r2SCAN+rVV10 predicts that Cs2AgGaCl6 (space group Fm-3m) has a number of 4p electrons per gallium atom in filled states of 1.5, a number of 3p electrons per chlorine atom in filled states of 5.6 and a centroid of the occupied Cl 3p PDOS (E<sub>VBM</sub> = 0) of -2.08 eV. r2SCAN meta-GGA gives LaNiSi (space group P2<sub>1</sub>/c) a number of 5d electrons per lanthanum atom in filled states of 2.2, a mean energy of the filled lanthanum 5d states measured from the Fermi level of -2.47 eV, a number of 4f electrons per lanthanum atom in filled states of 0.2, a mean energy of the filled lanthanum 4f states measured from the Fermi level of -1.86 eV, a number of 3d electrons per nickel atom in filled states of 8.9 and a mean energy of the filled nickel 3d states measured from the Fermi level of -2.51 eV. r2SCAN meta-GGA gives Ca<sub>3</sub>Au<sub>7</sub>Ge<sub>4</sub> (space group C2/m) a number of 5d electrons per gold atom in filled states of 9.7, a mean energy of the filled gold 5d states measured from the Fermi level of -4.91 eV, a number of 4s electrons per germanium atom in filled states of 1.7, a mean energy of the filled germanium 4s states measured from the Fermi level of -8.74 eV, a number of 4p electrons per germanium atom in filled states of 3.4 and a mean energy of the filled germanium 4p states measured from the Fermi level of -3.34 eV. r2SCAN meta-GGA predicts that Zn<sub>3</sub>AsP (space group P2<sub>1</sub>/m) has a number of 3p electrons per phosphorus atom in filled states of 4.6 and a centroid of the occupied P 3p PDOS (E<sub>VBM</sub> = 0) of -3.40 eV. r2SCAN+rVV10 predicts that Cs<sub>2</sub>CuAmBr<sub>6</sub> (space group Fm-3m) has a number of 5p electrons per cesium atom in filled states of 6.0, a mean energy of the filled cesium 5p states measured from the Fermi level of -8.28 eV, a number of 3d electrons per copper atom in filled states of 9.7, a mean energy of the filled copper 3d states measured from the Fermi level of -1.41 eV, a number of 6d electrons per americium atom in filled states of 1.9 and a number of 5f electrons per americium atom in filled states of 6.5. r2SCAN meta-GGA gives Y<sub>5</sub>Pt<sub>3</sub> (space group P6<sub>3</sub>/mcm) a number of 4d electrons per yttrium atom in filled states of 2.0, a mean energy of the filled yttrium 4d states measured from the Fermi level of -2.27 eV, a number of 5d electrons per platinum atom in filled states of 9.0 and a mean energy of the filled platinum 5d states measured from the Fermi level of -3.68 eV. r2SCAN+rVV10 predicts that Nb<sub>2</sub>Te (space group P4/nmm) has a number of 4d electrons per niobium atom in filled states of 4.3, a mean energy of the filled niobium 4d states measured from the Fermi level of -2.19 eV, a number of 5s electrons per tellurium atom in filled states of 1.7, a mean energy of the filled tellurium 5s states measured from the Fermi level of -12.27 eV, a number of 5p electrons per tellurium atom in filled states of 4.2 and a mean energy of the filled tellurium 5p states measured from the Fermi level of -4.11 eV. r2SCAN+rVV10 predicts that KAc2US6 (space group R3) has a number of 3p electrons per potassium atom in filled states of 6.0, a centroid of the occupied K 3p PDOS (E<sub>VBM</sub> = 0) of -12.82 eV, a number of 6d electrons per actinium atom in filled states of 1.7, a number of 5f electrons per actinium atom in filled states of 0.5, a centroid of the occupied Ac 5f PDOS (E<sub>VBM</sub> = 0) of -2.65 eV and a number of 6d electrons per uranium atom in filled states of 2.6. r2SCAN meta-GGA gives CaY<sub>2</sub>Co (space group P4/mmm) a number of 4d electrons per yttrium atom in filled states of 2.2, a mean energy of the filled yttrium 4d states measured from the Fermi level of -1.40 eV, a number of 3d electrons per cobalt atom in filled states of 7.8 and a mean energy of the filled cobalt 3d states measured from the Fermi level of -1.96 eV. r2SCAN meta-GGA predicts that Li<sub>2</sub>AgPb (space group F-43m) has a number of 4d electrons per silver atom in filled states of 9.8, a mean energy of the filled silver 4d states measured from the Fermi level of -4.95 eV, a number of 6s electrons per lead atom in filled states of 1.7, a mean energy of the filled lead 6s states measured from the Fermi level of -8.82 eV, a number of 6p electrons per lead atom in filled states of 3.6 and a mean energy of the filled lead 6p states measured from the Fermi level of -2.13 eV. r2SCAN meta-GGA gives MgPo(BO<sub>3</sub>)<sub>2</sub> (space group R-3) a number of 2p electrons per boron atom in filled states of 1.0, a centroid of the occupied B 2p PDOS (E<sub>VBM</sub> = 0) of -4.82 eV, a number of 6p electrons per polonium atom in filled states of 1.6, a centroid of the occupied Po 6p PDOS (E<sub>VBM</sub> = 0) of -5.17 eV, a number of 2p electrons per oxygen atom in filled states of 5.0 and a centroid of the occupied O 2p PDOS (E<sub>VBM</sub> = 0) of -3.22 eV. r2SCAN meta-GGA gives Ba<sub>2</sub>MoO<sub>5</sub> (space group Pna2<sub>1</sub>) a number of 5p electrons per barium atom in filled states of 5.9, a centroid of the occupied Ba 5p PDOS (E<sub>VBM</sub> = 0) of -10.61 eV, a number of 4d electrons per molybdenum atom in filled states of 3.4, a centroid of the occupied Mo 4d PDOS (E<sub>VBM</sub> = 0) of -4.00 eV, a number of 2p electrons per oxygen atom in filled states of 5.0 and a centroid of the occupied O 2p PDOS (E<sub>VBM</sub> = 0) of -2.00 eV.